Simulation summary

GGA-PBEsol predicts that RuMo₂W₃ in Amm2, No. 38 (remark: doubtful: the cell and its end members may not have kept one structure) has a mixing energy relative to WMo and WRu in the Amm2 structure of 92.56 meV atom⁻¹.